Computed values

RPBE-D3//r2SCAN+rVV10 gives O₂ on fluorinated α-Al₂O₃(0001) (5.1 terminal and 5.1 bridging F per nm²) (undissociated, 0.73 molecules/nm²) (remark: not checked against measurements) an adsorption energy (negative if bound) of -0.09 eV. DFT (r2SCAN) predicts that an O atom (bonded to 1 Ga and 2 Zn; 1.65 Å from the defect) at interstitial H (charge +1; as a hydroxyl; nearest metals Zn at 2.6 Å, In at 2.6 Å, Ga at 2.6 Å, In at 2.7 Å and Zn at 2.8 Å) in a-InGaZnO₄ (remark: such values missed their lab check; a learned potential made the glass; includes a lasting rearrangement of the glass) has a quadrupole coupling C_Q of ¹⁷O of -3.34 MHz and a field-gradient asymmetry η of 0.86. dielectric-dependent r2SCAN hybrid on r2SCAN geometries gives interstitial carbon at an a-type threading edge dislocation (TED) in SiC in P6₃mc, no. 186 (4H stacking, [0001] line with b = 1/3⟨11-20⟩, glide on (11̄00), lowest-energy reconstruction found for the core, single defect per 10.1 Å length of dislocation) (remark: the same calculation in r2SCAN missed its lab check in Si; may not be converged with the cell's size; a better reconstructed core would probably bind less; may include the metastable core's own relaxation) a binding energy to the dislocation (positive if they attract, charge 0) of 8.42 eV. binary-encounter-Bethe (BEB) theory on G0W0 levels//ωB97X-D3(BJ) predicts that gaseous Ti(NMe2)(OH)3 (name: (dimethylamido)trihydroxotitanium) (remark: not checked against measurements) has a total electron-impact ionization cross section at 10 eV of 0.191 Å², a total electron-impact ionization cross section at 12 eV of 0.632 Å², a total electron-impact ionization cross section at 15 eV of 2.46 Å², a total electron-impact ionization cross section at 20 eV of 6.36 Å², a total electron-impact ionization cross section at 30 eV of 12.1 Å² and a total electron-impact ionization cross section at 50 eV of 17.1 Å². r2SCAN+rVV10 on rev-vdW-DF2 geometries gives an ordered monolayer of the thiol C11H24OS (R-SH → RS* + ½ H2, R = 11-hydroxyundecyl) on clean Al(111) single-crystal surface (4.84 molecules/nm², 1 per cell) (remark: not checked against measurements; a thicker slab binds a little more weakly) a reaction energy per molecule (from the uncoated surface and the gas, negative if favourable) of -2.02 eV. RPBE on rescaled r2SCAN geometries gives the F interstitial (Fᵢ) in Nb₂N in P3̄1m, no. 162 (alternative low-energy configuration, F coordinated to 6 Nb and 2 N, 2.17 Å from the closest Nb site of the defect-free lattice) (remark: not checked against measurements) a relative energy (above r2SCAN's most stable site, which has F next to 4 Nb and 3 N; without zero-point energy) of 0.17 eV. DFT (r2SCAN) predicts that an O atom (bonded to 3 In and 1 Ga; 3.65 Å from the defect) at an O vacancy holding one H (charge +1; as H on metal; the missing O was bonded to 4 In; nearest metals In at 2.0 Å, In at 2.3 Å, In at 2.4 Å, In at 2.5 Å and In at 3.3 Å) in amorphous In-Ga oxide (In:Ga = 2:1) (remark: such values missed their lab check; a learned potential made the glass; includes a lasting rearrangement of the glass) has a quadrupole coupling C_Q of ¹⁷O of -2.51 MHz and a field-gradient asymmetry η of 0.35. harmonic transition-state theory on rev-vdW-DF2 gives the reaction Rh(EtCp)(chd)* → Rh(EtCp)* + chd* on Rh(211) (chd: 1,3-cyclohexadiene) (remark: this method missed its lab check on barriers; an adsorbate's ring lies on the surface, and has nearly left its metal; DFT didn't follow the whole path) a log10 of the forward rate constant in s⁻¹ (200 °C) of 12.4, a log10 of the forward rate constant in s⁻¹ (300 °C) of 12.6, a log10 of the forward rate constant in s⁻¹ (400 °C) of 12.8 and a log10 of the backward rate constant in s⁻¹ (300 °C, per site at unit coverages) of -2.5.